Computed values

[r2SCAN-D4//ωB97X-D3(BJ)] ligand redistribution AlF3(g) + AlCl3(g) → AlClF2(g) + AlCl2F(g) (remark: not checked against measurements): Δ_rH(298 K) = -2.0 kJ/mol
[ωB97M-V//PBE0-D3(BJ)] gas-phase reaction TiF4 + SiH4 → TiHF3 + SiH3F (remark: not checked against measurements): ΔH_rxn at 298 K = 71.0 kJ/mol, ΔG (298 K, 1 bar) = 63 kJ/mol, ΔG (500 K, 1 bar) = 58 kJ/mol, ΔG (700 K, 1 bar) = 53 kJ/mol
[ωB97M(2)//PBE0-D3(BJ)] gas-phase reaction Ru(Me-amd)3 + H2O → Ru(OH)(Me-amd)2 + HMe-amd, Me-amd: N,N'-dimethylacetamidinato (remark: not checked against measurements): ΔH_rxn at 298 K = 110.3 kJ/mol
[PBE0-D3(BJ)] the gas-phase reaction Ga(NHtBu)3 → Ga(NH2)(NHtBu)2 + Me2C=CH2 (remark: not checked against measurements): ΔH_rxn at 298 K = 67.5 kJ/mol, molar reaction entropy Δ_rS_m at 298 K and 1 bar = 202 J/(mol K)
[optB88-vdW//PBE0-D3(BJ)] gas-phase reaction iPr-dad → CH3CH(CH3)NCHCHNH + CH3CHCH2, iPr-dad: 1,4-diisopropyl-1,4-diazabutadiene (remark: not checked against measurements): Δ_rH(298 K) = 91.1 kJ/mol
[PBE0-D3(BJ)] gas-phase reaction GaH2(NHtBu) → GaH + tBuNH2 (remark: not checked against measurements): ΔH_rxn at 298 K = 114.6 kJ/mol, molar reaction entropy Δ_rS_m at 298 K and 1 bar = 144 J/(mol K)
[optB88-vdW//PBE0-D3(BJ)] gas-phase reaction Al(CH3CH(CH2)CH3)2(N(CH3)2) → Al(CH3CH(CH2)CH3)(N(CH3)2) + CH3CH(CH2)CH3 (remark: not checked against measurements): Δ_rH(298 K) = 310.2 kJ/mol
[r2SCAN-D4//PBE0-D3(BJ)] the gas-phase reaction SiF3(NHiPr) → SiHF3 + HN=CMe2 (remark: not checked against measurements): ΔH_rxn at 298 K = 156.9 kJ/mol
[r2SCAN-D4//PBE0-D3(BJ)] gas-phase reaction RuOF3 → RuOF2 + F (remark: not checked against measurements; a ground state's spin is unsure): Δ_rH(298 K) = 337.2 kJ/mol
[ωB97M-V//PBE0-D3(BJ)] gas-phase reaction Rh(allyl)(cod) + H2 → RhH(cod) + propene, cod: 1,5-cyclooctadiene (remark: not checked against measurements): ΔH_rxn at 298 K = 103.4 kJ/mol, ΔG (298 K, 1 bar) = 82 kJ/mol, ΔG (500 K, 1 bar) = 68 kJ/mol, ΔG (700 K, 1 bar) = 56 kJ/mol
[CCSD(T)//PBE0-D3(BJ)] gas-phase reaction cod → cyclo[CCCH2CH2CHCHCH2CH2] + H2, cod: 1,5-cyclooctadiene (remark: not checked against measurements): Δ_rH(298 K) = 192.2 kJ/mol
[CCSD(T)//PBE0-D3(BJ)] gas-phase reaction TaBr5 + SiH4 → TaHBr4 + SiH3Br (remark: not checked against measurements): ΔH_rxn at 298 K = 35.0 kJ/mol
[optB88-vdW//PBE0-D3(BJ)] gas-phase reaction cod → cyclo[CH2CH2CHCHCH2CHCHCH] + H, cod: 1,5-cyclooctadiene (remark: not checked against measurements): Δ_rH(298 K) = 341.1 kJ/mol
[CCSD(T)//ωB97X-D3(BJ)] reaction of ScCl3 with CH3OH to form Sc(CH3O)Cl2 and HCl in the gas phase (remark: the same calculation in ωB97M-V missed its lab check on transition metals' reaction enthalpies): Δ_rH(298 K) = 7.6 kJ/mol
[CCSD(T)//PBE0-D3(BJ)] the gas-phase reaction ZrCl4 + H2S → ZrCl3(SH) + HCl (remark: not checked against measurements): ΔH_rxn at 298 K = 63.4 kJ/mol
[RPBE//PBE0-D3(BJ)] gas-phase reaction cyclo[CH(CH3)CH2CH2CH2CH2] → cyclo[CH(CH3)CH2CH2CHCH] + H2 (remark: not checked against measurements): Δ_rH(298 K) = 93.7 kJ/mol
[r2SCAN-D4//ωB97X-D3(BJ)] the gas-phase reaction HfCpCl3 + Si(OSiH3)3 → HfCpCl2 + SiCl(OSiH3)3, second reactant: a molecular model of an E′ centre, which is a threefold Si with an unpaired electron; surface modeled: silica (remark: not checked against measurements; strong spin-orbit coupling is left out): Δ_rH(298 K) = -3.5 kJ/mol
[PBE0-D3(BJ)] gas-phase reaction TeH(NMe2) → TeH2 + MeN=CH2 (remark: not checked against measurements): ΔH_rxn at 298 K = 49.8 kJ/mol, molar reaction entropy Δ_rS_m at 298 K and 1 bar = 158 J/(mol K)
[PBE0-D3(BJ)//ωB97X-D3(BJ)] gas-phase silylation Co(tmeda)Cl2 + SiH4 → Co(tmeda)(SiH3)Cl + HCl, tmeda: tetramethylethylenediamine (remark: not checked against measurements): Δ_rH(298 K) = 140.7 kJ/mol
[PBE0-D3(BJ)//ωB97X-D3(BJ)] gas-phase reaction CoCp(CO) + HOSiH2OSiH2OH → CoH(OSiH2OSiH2OH)Cp(CO), second reactant: a molecular model of a pair of neighbouring silanols; surface modeled: silica (remark: not checked against measurements): Δ_rH(298 K) = 20.1 kJ/mol
[ωB97M(2)//PBE0-D3(BJ)] gas-phase reaction HfCp2(OiPr)2 → HfCp2(OH)(OiPr) + propene (remark: not checked against measurements): ΔH_rxn at 298 K = 75.1 kJ/mol
[CCSD(T)//PBE0-D3(BJ)] gas-phase reaction Al(CH3)ClF → Al(CH3)F + Cl (remark: not checked against measurements): Δ_rH(298 K) = 497.4 kJ/mol
[ωB97M-V//PBE0-D3(BJ)] gas-phase reaction SnCl3(StBu) → SnCl3(SH) + Me2C=CH2 (remark: not checked against measurements): ΔH_rxn at 298 K = 83.2 kJ/mol, ΔG (298 K, 1 bar) = 26 kJ/mol, ΔG (500 K, 1 bar) = -15 kJ/mol, ΔG (700 K, 1 bar) = -55 kJ/mol
[PBE0-D3(BJ)] gas-phase reaction SiH3CH2CHCH2 → CH3CHCH2 + SiH2 (remark: not checked against measurements): Δ_rH(298 K) = 236.6 kJ/mol, ΔrS at 298 K, 1 bar = 149 J/(mol K)
[PBE0-D3(BJ)] the gas-phase reaction SiH3(NEtMe) → SiH2 + HNEtMe (remark: not checked against measurements): ΔH_rxn at 298 K = 277.9 kJ/mol, molar reaction entropy Δ_rS_m at 298 K and 1 bar = 155 J/(mol K)
[r2SCAN-D4//ωB97X-D3(BJ)] reaction of Ga(CH3)3 with N2H4 to form Ga(NH2NH)(CH3)2 and CH4 in the gas phase: Δ_rH(298 K) = -70.9 kJ/mol
[rev-vdW-DF2//PBE0-D3(BJ)] the gas-phase reaction MoOF3 → MoF3 + O (remark: not checked against measurements): Δ_rH(298 K) = 661.3 kJ/mol
[ωB97M-V//ωB97X-D3(BJ)] gas-phase reaction CH3CH2SH + cyclo[OSiH2OSiH2] → CH3CH2SSiH2OSiH2OH, second reactant: a molecular model of a siloxane ring of two Si; surface modeled: silica (remark: not checked against measurements): Δ_rH(298 K) = -82.0 kJ/mol, Δ_rG(100 °C, 1 bar) = -27.4 kJ/mol, Δ_rG(200 °C, 1 bar) = -11.7 kJ/mol, Δ_rG(300 °C, 1 bar) = 4.0 kJ/mol, Δ_rG(400 °C, 1 bar) = 19.7 kJ/mol
[r2SCAN-D4//ωB97X-D3(BJ)] the gas-phase protolysis MoOCl3 + HI → MoOCl2I + HCl (remark: the same calculation in ωB97M-V missed its lab check on transition metals' reaction enthalpies): Δ_rH(298 K) = -8.6 kJ/mol
[PBE0-D3(BJ)] the gas-phase reaction SiF(CH3)3 → SiF(CH2)(CH3) + CH4 (remark: not checked against measurements): Δ_rH(298 K) = 243.0 kJ/mol, ΔrS at 298 K, 1 bar = 147 J/(mol K)
[ωB97M-V//ωB97X-D3(BJ)] the gas-phase insertion AlCl3 + SiCl2 → Al(SiCl3)Cl2: Δ_rH(298 K) = -74.7 kJ/mol, Δ_rG(100 °C, 1 bar) = -14.5 kJ/mol, Δ_rG(200 °C, 1 bar) = 2.8 kJ/mol, Δ_rG(300 °C, 1 bar) = 20.1 kJ/mol, Δ_rG(400 °C, 1 bar) = 37.3 kJ/mol
[CCSD(T)//ωB97X-D3(BJ)] ligand redistribution SnCl2(g) + AlH3(g) → SnHCl(g) + AlH2Cl(g) (remark: not checked against measurements): Δ_rH(298 K) = -15.6 kJ/mol